DFT results

Compound, System, Functional, Computed maximum bandgap in the neighbourhood of the Fermi energy [eV], Computed HOMO-LUMO energy gap ΔEHL [eV]
Sn₂S₃Se, "antimony substitutional on tin (Sb(Sn)) (next to 5 S and 1 Se) in a sheet, 1 in 12", LDA, 0.460, 0.000